formula, symmetry, system, functional, remark, result
Ca2NiWO6, P21/c, "(010) surface, 8.3 Å film", HSE06, -, calculated band gap 3.24 eV
CoNi3Cu2, P4mm, "(110) surface, 7.0 Å film", PBEsol, doubtful, spin polarisation near the Fermi level -63.97 %
(110)-oriented tetragonal TaPt2 surface, I4/mmm, slab thickness = 7.2 Å, PBEsol, -, calculated band gap 0.00 eV
tetragonal ZnIn2SnAs4, I-42m, "point defect Cd_Zn, 1/4 substitution", MACE-MPA-0+D3(BJ) (machine-learned potential), -, substitution energy 0.25 eV
(100)-oriented orthorhombic Pt5Zn2Al surface, Pbam, slab thickness = 13.5 Å, HISS, -, calculated band gap 0.00 eV
BeSiSb2, I-42d, "(110) surface, 8.2 Å film", LDA, -, electron affinity 4.71 eV
tetragonal In2AlTe4, I-42m, "point defect Al_i (q = 0), 28-atom simulation cell", PBEsol, -, density of states within about 0.4 eV of the Fermi level 0.250 states/eV per atom
(101)-oriented tetragonal SrCu4Sn2 surface, I4/mcm, slab thickness = 14.0 Å, SOGGA, doubtful: it includes the strain energy of another functional's geometry, surface energy 1.13 J/m²
tetragonal HfZr3N4, P4/mmm, -, PBEsol, -, calculated band gap 0.00 eV
TaFe2Pt, I-4m2, "(100) surface, 7.4 Å film", HSE06, -, calculated band gap 0.00 eV
trigonal Pb5SnS3Se3, P3m1, -, PBEsol, -, shear modulus (Hill average) 30.97 GPa; Young's modulus (Hill average) 78.29 GPa; elastic constant C11 94.96 GPa; elastic constant C12 28.11 GPa; elastic constant C13 43.02 GPa
(100)-oriented orthorhombic ZrNbSb surface, Pnma, slab thickness = 14.7 Å, LDA, doubtful: it includes the strain energy of another functional's geometry, surface energy 2.29 J/m²
tetragonal ZrRuPdGa, I-4m2, -, HSE06, -, density of states within about 0.2 eV of the Fermi level 0.231 states/eV per atom; mean Fermi velocity 7.975 10⁵ m/s
tetragonal Cu3PSe4, I-42m, "point defect Si_P, 1/4 substitution", PET-MAD-S 1.6+D3(BJ) (machine-learned potential), -, substitution energy -1.36 eV
(110)-oriented orthorhombic BiAsSe surface, Pnma, slab thickness = 7.0 Å, r2SCAN, -, mean distance to the nearest neighbour 2.595 Å; distance between the film's outermost nuclei 6.561 Å; shortest distance between two atoms 2.398 Å
(110)-oriented tetragonal Ti4NbRu5 surface, P4/mmm, slab thickness = 6.5 Å, r²SCAN+SOC, -, work function 4.59 eV